Q: What does r2SCAN+rVV10 give for a surface Hf atom (bonded to 6 O, and to Se of the adsorbate; 1.7 Å below the adsorbate-free surface's top heavy atom) beside reacted H2Se (split into HSe (on Hf) and H (on O)) on hydroxylated monoclinic HfO₂(1̄11) surface (2.3 terminal OH/nm², 2.3 bridging OH/nm²) (surface concentration Γ = 0.76 nm⁻²) (remark: other products may be lower)?
A: The shortest Hf-O bond distance is 2.11 angstrom, the d_max(Hf–O) is 2.27 angstrom and the surface–adsorbate Hf–Se bond length is 2.79 angstrom.

Q: What does ωB97M-V//ωB97X-D3(BJ) give for the product complex of the gas-phase ligand exchange Ir(EtCp)(chd) + Al(CH3)3 → Ir(CH3)(chd) + Al(EtCp)(CH3)2 (singlet; chd: 1,3-cyclohexadiene) (remark: not checked against measurements)?
A: The enthalpy at 298 K with respect to the infinitely separated reactants is 35.0 kJ/mol.